A neutral Si-site vacancy (4-fold site) in Ca$_2$Ni$_4$InSi$_3$ in P-4m2, #115 (periodic cell with 30 atoms) was studied in DFT-r2SCAN, where its average outward breathing displacement of the defect's nearest neighbours equals 0.331 angstrom and its largest displacement of a host atom equals 0.352 angstrom.
Within PBEsol+U, the (100) surface of ReCr2O6 in P42/mnm (9.0 Å film) (remark: doubtful: it includes the strain energy of another functional's geometry) is found to have a γ$_{surf}$ of 1.7 J/m2.
A (1 0 0)-oriented surface of In$_2$Ga$_2$AlSb$_5$ in I-4m2, #119 (film thickness 6.7 Å) was studied in HSE12s, where its CBM depth below vacuum equals 4.5 eV.
The (11-20) surface of CoPt2Pd in R-3m (4.1 Å film) was studied in DFT-HSE06, where its calculated band gap equals 0.0 eV.
A (1 1 0)-oriented surface of Heusler VRu$_2$Ga (film thickness 4.2 Å) was studied in DFT-PBEsol, where its γ$_{surf}$ equals 2.5 J/m2.
Within HSE06+D3, As$_2$O$_3$ in C2, #5 is found to have a cell parameter a of 8.555 angstrom, a b lattice parameter of 4.556 angstrom, a c of 5.298 angstrom, a crystallographic density D$_x$ of 3.677 g/cm³, an average distance from each atom to its closest neighbor of 1.773 angstrom and a β (conventional cell) of 120.0 deg. As measured, As2O3 (amorphous) has a density of 3738 kg/m³ (298 K).
Tl substituting for Zn in ZnN6 in C2 (1 in 4) was studied in DFT-PBEsol, where its calculated max. energy gap near E$_F$ equals 2.435 eV and its calculated gap between the highest occupied and lowest unoccupied levels equals 0.038 eV.
HfTi$_4$MoSi$_4$ in P4/m, #83 was studied in DFT-r2SCAN, where its density of electronic states g(E) within roughly 0.4 eV on either side of the Fermi level equals 0.478 states/eV per atom and its ΔH$_{mix}$ relative to Hf$_5$MoSi$_4$ (P4/m) and Ti$_5$MoSi$_4$ (P4/m) equals 29.24 meV per atom.